{"compound": "the transition state of the gas-phase reaction HfCpCl3 + SiH(OSiH3)3 → Hf(Si(OSiH3)3)CpCl2 + HCl", "system": "singlet path; second reactant: a molecular model of a hydride; surface modeled: silica", "method": "ωB97X-D3(BJ)", "remark": "another of the model's groups binds in the highest saddle, which may lie too low", "length of the breaking Hf–Cl bond [Å]": 2.75, "Hf–Cl Mayer BO (bond being broken)": 0.47, "length of the breaking H–Si bond [Å]": 2.13, "H–Si Mayer BO (bond being broken)": 0.08, "d(Hf–Si) of the forming bond [Å]": 2.78, "Mayer bond order of the forming Hf-Si bond": 0.83}
{"compound": "gaseous HfCl3⁻", "system": "singlet, anion of: hafnium trichloride", "method": "ωB97X-D3(BJ)", "centre-to-ligand Hf–Cl distance [Å]": 2.382, "Cl–Hf–Cl angle [°]": 120}
{"compound": "gaseous HfCl3", "system": "name: hafnium trichloride", "method": "ωB97X-D3(BJ)", "centre-to-ligand Hf–Cl distance [Å]": 2.326, "Cl–Hf–Cl angle [°]": 120}
{"compound": "gaseous HfCl2(NMe2)2", "method": "PBE0-D3(BJ)", "coordination bond length Hf-Cl, central atom to ligand [Å]": 2.362, "coordination bond length Hf-N, central atom to ligand [Å]": 1.988, "central Hf atomic charge from intrinsic atomic orbitals [e]": 1.29, "atoms-in-molecules (AIM) charge of the central Hf atom [e]": 2.42}
{"compound": "transition state of the gas-phase reaction HfCp2Cl2 + SiH(OSiH3)3 → Hf(Si(OSiH3)3)Cp2Cl + HCl", "system": "singlet path; second reactant: a molecular model of a hydride; surface modeled: silica", "method": "ωB97X-D3(BJ)", "length of the breaking Hf–Cl bond [Å]": 3.25, "Hf–Cl Mayer BO (bond being broken)": 0.39, "length of the breaking H–Si bond [Å]": 1.88, "H–Si Mayer BO (bond being broken)": 0.25, "d(Hf–Si) of the forming bond [Å]": 2.88, "Mayer bond order of the forming Hf-Si bond": 0.63}
{"compound": "gaseous HfCl3(OPh)⁺", "system": "doublet, cation of: trichloro(phenoxo)hafnium", "method": "ωB97X-D3(BJ)", "centre-to-ligand Hf–Cl distance [Å]": 2.294, "Hf–O interatomic distance [Å]": 2.019, "minimum Cl-Hf-Cl angle [°]": 112, "largest chlorine–hafnium–chlorine bond angle [°]": 113, "smallest angle subtended at hafnium by its chlorine and oxygen neighbours [°]": 105, "widest angle at hafnium between Hf–Cl and Hf–O bonds [°]": 107}
{"compound": "pre-reaction complex of the gas-phase reaction HfCl₄ + Si(O)(OSiH₃)₂ → Hf(OSiCl(OSiH₃)₂)Cl₃", "system": "singlet; second reactant: a molecular model of a silanone, which is an Si=O; surface modeled: silica", "method": "ωB97X-D3(BJ)", "length of the Hf–Cl bond that is cleaved in the reaction [Å]": 2.63, "Mayer bond order (MBO) of the Hf–Cl bond cleaved during the reaction": 0.49, "r(Hf–O) for the bond made in the reaction [Å]": 4.46, "Mayer bond order (MBO) of the Hf–O bond created during the reaction": 0.00, "r(Si–Cl) for the bond made in the reaction [Å]": 2.19, "Mayer bond order (MBO) of the Si–Cl bond created during the reaction": 0.78}
{"compound": "bimolecular gas-phase exchange HfCl₄ + Si₂H₆ → HfHCl₃ + SiH₃SiH₂Cl", "method": "ωB97X-D3(BJ)", "length of the reacting Hf–Cl bond in the first reactant [Å]": 2.31, "Mayer's bond order for the reacting hafnium-chlorine bond in the first-listed reactant": 1.17, "atomic charge of Hf in the first reactant from Hirshfeld population analysis [e]": 0.66, "separation between the Si and H atoms of the second reactant's reacting bond [Å]": 1.49, "Mayer bond order of the reacting Si-H bond in the second reactant": 0.95, "Hirshfeld partial charge on Si at the reaction site of the second reactant [e]": 0.2}
{"compound": "the transition state of the gas-phase reaction HfCp2Cl2 + cyclo[NHSiH2NHSiH2] → Hf(NHSiH2NHSiH2Cl)Cp2Cl", "system": "singlet path; second reactant: a molecular model of a silazane ring of two Si; surface modeled: silicon nitride", "method": "ωB97X-D3(BJ)", "length of the breaking Hf–Cl bond [Å]": 2.72, "Hf–Cl Mayer BO (bond being broken)": 0.56, "length of the breaking Si–N bond [Å]": 1.91, "Si–N Mayer BO (bond being broken)": 0.74, "d(Hf–N) of the forming bond [Å]": 2.25, "Mayer bond order of the forming Hf-N bond": 0.55}
{"compound": "the transition state of the gas-phase reaction HfCl4 + Si(NH2)4 → Hf(NHSi(NH2)3)Cl3 + HCl", "system": "singlet path; second reactant: a molecular model of an amino group; surface modeled: silicon nitride", "method": "ωB97X-D3(BJ)", "remark": "another of the model's groups binds in the highest saddle, which may lie too low", "length of the breaking Hf–Cl bond [Å]": 3.48, "Hf–Cl Mayer BO (bond being broken)": 0.15, "length of the breaking H–N bond [Å]": 1.73, "H–N Mayer BO (bond being broken)": 0.10, "d(Hf–N) of the forming bond [Å]": 2.11, "Mayer bond order of the forming Hf-N bond": 0.85}
{"compound": "HfCl₄ + SiHCl₃ → Hf(SiCl₃)Cl₃ + HCl (silylation, gas phase)", "method": "ωB97X-D3(BJ)", "length of the reacting Hf–Cl bond in the first reactant [Å]": 2.31, "Mayer's bond order for the reacting hafnium-chlorine bond in the first-listed reactant": 1.17, "atomic charge of Hf in the first reactant from Hirshfeld population analysis [e]": 0.66, "separation between the H and Si atoms of the second reactant's reacting bond [Å]": 1.47, "Mayer bond order of the reacting H-Si bond in the second reactant": 0.94}
{"compound": "gaseous HfCl(OMe)3", "method": "PBE0-D3(BJ)", "coordination bond length Hf-Cl, central atom to ligand [Å]": 2.370, "coordination bond length Hf-O, central atom to ligand [Å]": 1.898, "central Hf atomic charge from intrinsic atomic orbitals [e]": 1.50, "atoms-in-molecules (AIM) charge of the central Hf atom [e]": 2.62}
{"compound": "gaseous HfCl3(NEt2)⁺", "system": "doublet, cation of: trichloro(diethylamido)hafnium", "method": "ωB97X-D3(BJ)", "centre-to-ligand Hf–Cl distance [Å]": 2.292, "Hf–N interatomic distance [Å]": 2.206, "minimum Cl-Hf-Cl angle [°]": 111, "largest chlorine–hafnium–chlorine bond angle [°]": 116, "smallest angle subtended at hafnium by its chlorine and nitrogen neighbours [°]": 102, "widest angle at hafnium between Hf–Cl and Hf–N bonds [°]": 109}
{"compound": "gas-phase reaction HfCpCl3 + Si(CH3)(OSiH3)3 → Hf(CH3)CpCl2 + SiCl(OSiH3)3", "system": "second reactant: a molecular model of a methyl; surface modeled: a low-k organosilicate", "method": "ωB97X-D3(BJ)", "length of the reacting Hf–Cl bond in the first reactant [Å]": 2.35, "Mayer's bond order for the reacting hafnium-chlorine bond in the first-listed reactant": 1.10, "atomic charge of Hf in the first reactant from Hirshfeld population analysis [e]": 0.56, "separation between the Si and C atoms of the second reactant's reacting bond [Å]": 1.84, "Mayer bond order of the reacting Si-C bond in the second reactant": 1.22, "Hirshfeld partial charge on Si at the reaction site of the second reactant [e]": 0.57}
{"compound": "prereaction complex for HfCl₄(g) + HOSiH₂OSiH₂OH(g) → Hf(OSiH₂OSiH₂OH)Cl₃(g) + HCl(g)", "system": "singlet; path: direct proton transfer from the second OH; second reactant: a molecular model of a pair of neighbouring silanols; surface modeled: silica", "method": "ωB97X-D3(BJ)", "length of the Hf–Cl bond that is cleaved in the reaction [Å]": 2.43, "Mayer bond order (MBO) of the Hf–Cl bond cleaved during the reaction": 0.90, "length of the H–O bond that is cleaved in the reaction [Å]": 0.97, "Mayer bond order (MBO) of the H–O bond cleaved during the reaction": 0.89, "r(Hf–O) for the bond made in the reaction [Å]": 2.32, "Mayer bond order (MBO) of the Hf–O bond created during the reaction": 0.34}
{"compound": "gaseous HfCl3(OiPr)⁺", "system": "doublet, cation of: trichloro(isopropoxo)hafnium", "method": "ωB97X-D3(BJ)", "centre-to-ligand Hf–Cl distance [Å]": 2.289, "Hf–O interatomic distance [Å]": 2.067, "minimum Cl-Hf-Cl angle [°]": 113, "largest chlorine–hafnium–chlorine bond angle [°]": 114, "smallest angle subtended at hafnium by its chlorine and oxygen neighbours [°]": 101, "widest angle at hafnium between Hf–Cl and Hf–O bonds [°]": 109}